[r2SCAN] the Σ41 (540)[001] symmetric tilt grain boundary in bcc Mo: largest cavity radius, center to nearest nucleus = 2.02 Å
[r2SCAN] the Σ11 (332)[1-10] symmetric tilt grain boundary in rock-salt ZrN (remark: a lower structure may exist): largest cavity radius, center to nearest nucleus = 2.34 Å
[r2SCAN] the Σ57 (445)[1-10] symmetric tilt grain boundary in CsCl-type NiAl: largest cavity radius, center to nearest nucleus = 2.09 Å
[r2SCAN] Σ81 (778)[1-10] symmetric tilt grain boundary in bcc W: largest cavity radius, center to nearest nucleus = 2.19 Å